Formula; System; Method; Remark; Result
O vacancy near the interface between monoclinic HfO2(001) and amorphous SiO2, HfO2 on top; 0.5 Å into the monoclinic HfO2 from interface 2, total charge 0, reaction: the O vacancy + H2 → 2 H on its cations; RPBE; "one path at one site in one model; not checked against measurements"; reverse barrier 2.23 eV
pristine Mo(110) after an uptake of 1.2 Br atoms nm⁻²; recoil ejection of MoBr from the surface, single trajectory, E_recoil = 9.467 eV, whole-group kick of MoBr (shared ligands counted) outward along the surface normal, 10 Mo-Mo + 2 Br-Mo anchoring bonds, Mo depth 2.09 Å below the highest atom, 0.84 nm² cell at 0 K; r2SCAN molecular dynamics; -; "peak force opposing MoBr ejection 3.21 eV/Å; upward displacement of the MoBr at maximum restoring force 1.31 Å; ejection angle from the surface normal as the MoBr clears the surface 22 deg; tangential translational energy of the MoBr fragment as it breaks free of the surface 0.03 eV; kinetic part of the MoBr rovibrational energy at escape 0.55 eV; slab kinetic energy as MoBr clears the surface 0.55 eV"
gas-phase dissociative ionization e⁻ + TeH(NHtBu) → TeH + NHtBu⁺ (rearranged) + 2 e⁻; -; CCSD(T)//ωB97X-D3(BJ); not checked against measurements; thermodynamic threshold energy at 0 K 7.00 eV
amorphous indium-gallium oxide (1:5 In:Ga); "O atom (bonded to 3 Ga; 2.67 Å from the defect) at an O vacancy holding one H (charge +1; as H on metal; the missing O was bonded to 3 Ga; nearest metals Ga at 1.8 Å, Ga at 2.0 Å, Ga at 2.1 Å, Ga at 3.1 Å and Ga at 3.6 Å)"; r2SCAN meta-GGA; "such values missed their lab check; a learned potential made the glass"; "electric quadrupole coupling constant C_Q of the O-17 nucleus 5.44 MHz; quadrupole asymmetry parameter η 0.10"
low-cristobalite SiO2(101) carrying 4.9 single (Q³) SiOH groups per 100 Å²; "reaction O-AlCl2* + N2H4 → O-AlCl(NHNH2)* + HCl (co-reactant's ligand exchange; following O-H* + AlCl3 → O-AlCl2* + HCl; the grafted Al is bonded to one O and one OH of the surface), lateral cell size 1.63 nm²"; r2SCAN+rVV10; "this method missed its lab check on barriers; the products lie above the transition state; the saddle covers only part of the step"; "E(TS) − E(adsorbed reactants) 1.37 eV; transition-state energy relative to the separated reactants 0.12 eV; overall energy barrier including desorption (largest rise from any state to a subsequent one) 1.88 eV"
one He atom interacting with a free-standing 1H-MoSe2 monolayer containing one V_Se on its top face; transition-state structure for through-plane transport; r2SCAN+rVV10; -; "harmonic wavenumber ν̃ of the highest-frequency guest mode (rigid membrane) 846 1/cm; ω_harm of the guest (2nd highest mode, fixed sheet) 645 1/cm; frozen-sheet imaginary wave number ν̃‡ along the reaction coordinate 332 1/cm"
N vacancy plus F close to the interface between Si3N4 and a polar face of GaN; at a depth of 3.9 Å in GaN, measured from interface 1 between its Ga face (0001) and Si3N4; HSE06 hybrid DFT; "one site in one model; this method missed its lab check"; Fermi-contact term A_iso for Ga-69, atom of highest spin density, q = +1 2086.6 MHz
ZB GaAs; complex of O incorporated on the As sublattice and Si incorporated on the As sublattice, charge -1, spin 1/2, about C1 symmetry, nucleus: Ga with 3 As at 2.46 to 2.47 Å, with the most spin; HSE06 hybrid DFT; this charge is never the stable one; "atomic spin population (Voronoi partitioning) 0.400 electrons; s-projected spin magnetization within the atom's PAW sphere 0.116 electrons; atomic p spin population ρp (PAW sphere) 0.191 electrons; atomic d spin population ρd (PAW sphere) -0.002 electrons"
dissociation of adsorbed HfNBr into adsorbed HfBr and N on Hf/N-terminated HfN(100); -; rev-vdW-DF2; -; "breaking Hf-N bond distance at the TS 3.02 Å; magnitude of the imaginary frequency at the transition state in the rigid-slab approximation 70 1/cm; Q_ads^TS (Bader, net) -1.17 e; zero-point energy correction to the forward activation energy -0.03 eV"
a-In–Ga–Zn–O with cation ratio In:Ga:Zn = 2:1:3; Zn atom (bonded to 4 O at 1.95 to 2.07 Å), pristine, quenched model 3; r2SCAN with semicore states; "such values missed their lab check; a learned potential made the glass"; nuclear quadrupole coupling constant C_Q of ⁶⁷Zn 25.5 MHz
amorphous indium-gallium oxide (1:2 In:Ga); "O atom (neighbours Ga at 1.85 Å (which has 4 O), Ga at 1.86 Å (4 O), Ga at 1.96 Å (5 O); 3.0 Å from the defect) at an O vacancy (charge +2; the missing O was bonded to 3 Ga; nearest metals Ga at 2.2 Å, Ga at 2.6 Å, Ga at 2.6 Å, Ga at 3.1 Å and Ga at 3.2 Å)"; r2SCAN with a full core hole; "such values missed their lab check; a learned potential made the glass; includes a lasting rearrangement of the glass"; "defect-induced shift of the same atom's O K-edge onset -0.31 eV; shift of the intensity-weighted mean energy of the O K-edge absorption vs. the same atom with the defect absent 0.04 eV"
baddeleyite-type HfO2; complex of C incorporated on the O sublattice and La incorporated on the Hf sublattice, O site surrounded by 3 Hf atoms averaging 2.08 Å away, m_tot(q = +2) = 1 μB, m_tot(q = +1) = 2 μB, q = +1 not in its ground-state configuration; HISS; "it has rearranged away from the named sites; one charge is never the lowest (negative U); this method missed its lab check"; "transition level ε(+2/+1) measured from the VBM 4.65 eV; transition level ε(+2/+1) measured down from the CBM 1.92 eV"